Computed values

layered hexagonal AlN alloyed with Zn and V (4.17% and 2.08% of the cation sublattice, respectively), flat layers imposed, zero external stress, random alloy modelled by one Al₄₅Zn₂VN₄₈ SQS by HSE06 on r2SCAN+rVV10 geometries (remark: not checked against measurements) → energy referenced to the wurtzite polymorph 209.0 meV per formula unit
layered hexagonal (held flat) GaN with Mg on 4.17% of the cation sites and Zr on 4.17% of the cation sites, stress-free, one quasi-random Ga44Mg2Zr2N48 cell by HSE06 on r2SCAN+rVV10 geometries (remark: not checked against measurements) → energy referenced to the wurtzite polymorph 415.7 meV per formula unit
ZB GaN containing 4.17% zinc and 2.08% tantalum (cation basis), zero external stress, random alloy modelled by one Ga₄₅Zn₂TaN₄₈ SQS by LDA (remark: not checked against measurements) → energy referenced to the wurtzite polymorph 19.8 meV per formula unit
rock salt GaN with Zr on 6.25% of the cation sites and compensating vacancies on 2.08% of the cation sites, stress-free, one quasi-random Ga44Zr3N48 cell by r2SCAN+rVV10 (remark: this method missed its lab check) → energy referenced to the wurtzite polymorph 717.5 meV per formula unit
rock salt GaN with Zn on 12.5% of the cation sites and Ti on 12.5% of the cation sites, stress-free, one quasi-random Ga36Zn6Ti6N48 cell by r2SCAN+rVV10 (remark: this method missed its lab check) → energy referenced to the wurtzite polymorph 633.8 meV per formula unit
cubic rocksalt (B1) AlN with lithium and vanadium substituting 4.17% and 4.17% of the cations, respectively, zero external stress, random alloy modelled by one Al₄₄Li₂V₂N₄₈ SQS by r2SCAN+rVV10 (remark: this method missed its lab check) → energy referenced to the wurtzite polymorph 245.6 meV per formula unit
rs-Al₀.₈₃Sc₀.₁₇N with 12.5 cation% Lu, zero external stress, random alloy modelled by one Al₃₄Sc₈Lu₆N₄₈ SQS by GGA-PBEsol (remark: the same calculation in r2SCAN+rVV10 missed its lab check) → energy referenced to the wurtzite polymorph 114.4 meV per formula unit
rock salt Al0.67Sc0.33N with Ca on 4.17% of the cation sites and O on 4.17% of the anion sites, stress-free, one quasi-random Al30Sc16Ca2N46O2 cell by r2SCAN+rVV10 (remark: this method missed its lab check) → energy referenced to the wurtzite polymorph 131.0 meV per formula unit
layered hexagonal phase of GaN with an ytterbium cation fraction of 25%, constrained to stay flat, zero external stress, random alloy modelled by one Ga₃₆Yb₁₂N₄₈ SQS by GGA-PBEsol (remark: not checked against measurements) → energy referenced to the wurtzite polymorph 277.4 meV per formula unit
zinc blende ZnO with Li on 25% of the cation sites and Sc on 25% of the cation sites, stress-free, one quasi-random Zn24Li12Sc12O48 cell by r2SCAN+rVV10 (remark: not checked against measurements) → energy referenced to the wurtzite polymorph 68.0 meV per formula unit
Zn₀.₆₇Mg₀.₃₃O with 2.08% cation-site Sn doping compensated by 2.08% cation-site vacancies in the layered-hexagonal (h-BN-type) phase, layers held planar, zero external stress, random alloy modelled by one Zn₃₀Mg₁₆SnO₄₈ SQS by GGA-PBEsol (remark: not checked against measurements) → energy referenced to the wurtzite polymorph 25.2 meV per formula unit
layered hexagonal (held flat) GaN with compensating vacancies on 2.08% of the cation sites and compensating vacancies on 2.08% of the N sites, Ga₄₇N₄₇ periodic cell, no epitaxial constraint, relaxed lattice by HSE06 on r2SCAN+rVV10 geometries (remark: not checked against measurements) → energy referenced to the wurtzite polymorph 420.0 meV per formula unit
Zn-doped zincblende GaN (12.5% cation substitution) with charge-compensating vacancies on 4.17% of the N sites, zero external stress, random alloy modelled by one Ga₄₂Zn₆N₄₆ SQS by r2SCAN+rVV10 (remark: not checked against measurements) → energy referenced to the wurtzite polymorph 31.7 meV per formula unit
Be-doped zincblende GaN (18.8% cation substitution) with charge-compensating vacancies on 6.25% of the N sites, zero external stress, random alloy modelled by one Ga₃₉Be₉N₄₅ SQS by r²SCAN (remark: not checked against measurements) → energy referenced to the wurtzite polymorph 46.9 meV per formula unit
layered hexagonal (held flat) AlN with Gd on 16.7% of the cation sites, stress-free, one quasi-random Al40Gd8N48 cell by r2SCAN+rVV10 (remark: not checked against measurements) → energy referenced to the wurtzite polymorph 266.1 meV per formula unit
Al-substituted Ga₀.₇₅Sc₀.₂₅N in the zinc blende structure, with an Al cation site fraction of 8.33%, zero external stress, random alloy modelled by one Ga₃₂Sc₁₂Al₄N₄₈ SQS by r²SCAN (remark: not checked against measurements) → energy referenced to the wurtzite polymorph 53.0 meV per formula unit
zinc blende GaN with Mg on 6.25% of the cation sites and compensating vacancies on 2.08% of the N sites, stress-free, one quasi-random Ga45Mg3N47 cell by r2SCAN+rVV10 (remark: not checked against measurements) → energy referenced to the wurtzite polymorph 14.7 meV per formula unit
Mg-doped zincblende Al₀.₆₇Sc₀.₃₃N (18.8% cation substitution) with charge-compensating vacancies on 6.25% of the N sites, zero external stress, random alloy modelled by one Al₂₃Sc₁₆Mg₉N₄₅ SQS by r²SCAN (remark: not checked against measurements) → energy referenced to the wurtzite polymorph 136.4 meV per formula unit
layered hexagonal (held flat) GaN with Be on 16.7% of the cation sites and Sn on 16.7% of the cation sites, stress-free, one quasi-random Ga32Be8Sn8N48 cell by r²SCAN (remark: not checked against measurements) → energy referenced to the wurtzite polymorph 396.5 meV per formula unit
ZB AlN containing 16.7% calcium and 16.7% hafnium (cation basis), zero external stress, random alloy modelled by one Al₃₂Ca₈Hf₈N₄₈ SQS by HSE06 on r2SCAN+rVV10 geometries (remark: not checked against measurements) → energy referenced to the wurtzite polymorph 76.7 meV per formula unit
halite-structured GaN with a cation-site Zn occupancy of 2.08% and an anion-site O occupancy of 2.08%, zero external stress, random alloy modelled by one Ga₄₇ZnN₄₇O SQS by r2SCAN+rVV10 (remark: this method missed its lab check) → energy referenced to the wurtzite polymorph 869.7 meV per formula unit
layered hexagonal phase of Al₀.₇₅Sc₀.₂₅N with an indium cation fraction of 4.17%, constrained to stay flat, zero external stress, random alloy modelled by one Al₃₄Sc₁₂In₂N₄₈ SQS by r²SCAN (remark: not checked against measurements) → energy referenced to the wurtzite polymorph 152.0 meV per formula unit
B-substituted Al₀.₇₅Sc₀.₂₅N in the zinc blende structure, with a B cation site fraction of 2.08%, zero external stress, random alloy modelled by one Al₃₅Sc₁₂BN₄₈ SQS by LDA (remark: not checked against measurements) → energy referenced to the wurtzite polymorph 93.8 meV per formula unit
layered hexagonal AlN alloyed with Zn and Ta (8.33% and 4.17% of the cation sublattice, respectively), flat layers imposed, zero external stress, random alloy modelled by one Al₄₂Zn₄Ta₂N₄₈ SQS by GGA-PBEsol (remark: not checked against measurements) → energy referenced to the wurtzite polymorph 177.4 meV per formula unit
layered hexagonal phase of AlN with an yttrium cation fraction of 50%, constrained to stay flat, zero external stress, random alloy modelled by one Al₂₄Y₂₄N₄₈ SQS by LDA (remark: not checked against measurements) → energy referenced to the wurtzite polymorph 114.3 meV per formula unit
rock-salt Al₀.₇₅Sc₀.₂₅N with 6.25% Si substitution and 2.08% compensating cation vacancies (both per cation site), zero external stress, random alloy modelled by one Al₃₂Sc₁₂Si₃N₄₈ SQS by HSE06 on r2SCAN+rVV10 geometries (remark: the same calculation in r2SCAN+rVV10 missed its lab check) → energy referenced to the wurtzite polymorph 185.7 meV per formula unit
rs-GaN with 8.33 cation% Sc, zero external stress, random alloy modelled by one Ga₄₄Sc₄N₄₈ SQS by HSE06 on r2SCAN+rVV10 geometries (remark: the same calculation in r2SCAN+rVV10 missed its lab check) → energy referenced to the wurtzite polymorph 801.4 meV per formula unit
cubic rocksalt (B1) AlN with magnesium and tantalum substituting 33.3% and 16.7% of the cations, respectively, zero external stress, random alloy modelled by one Al₂₄Mg₁₆Ta₈N₄₈ SQS by r²SCAN (remark: the same calculation in r2SCAN+rVV10 missed its lab check) → energy referenced to the wurtzite polymorph 48.0 meV per formula unit
layered hexagonal GaN alloyed with Zn and Zr (12.5% and 12.5% of the cation sublattice, respectively), flat layers imposed, zero external stress, random alloy modelled by one Ga₃₆Zn₆Zr₆N₄₈ SQS by r²SCAN (remark: not checked against measurements) → energy referenced to the wurtzite polymorph 316.8 meV per formula unit
layered hexagonal phase of Ga₀.₇₅Sc₀.₂₅N with a lutetium cation fraction of 4.17%, constrained to stay flat, zero external stress, random alloy modelled by one Ga₃₄Sc₁₂Lu₂N₄₈ SQS by HSE06 on r2SCAN+rVV10 geometries (remark: not checked against measurements) → energy referenced to the wurtzite polymorph 249.0 meV per formula unit
rock salt Al0.75Sc0.25N with In on 8.33% of the cation sites, stress-free, one quasi-random Al32Sc12In4N48 cell by r²SCAN (remark: the same calculation in r2SCAN+rVV10 missed its lab check) → energy referenced to the wurtzite polymorph 261.0 meV per formula unit
layered hexagonal (held flat) AlN with Zn on 4.17% of the cation sites and Hf on 4.17% of the cation sites, stress-free, one quasi-random Al44Zn2Hf2N48 cell by r2SCAN+rVV10 (remark: not checked against measurements) → energy referenced to the wurtzite polymorph 203.6 meV per formula unit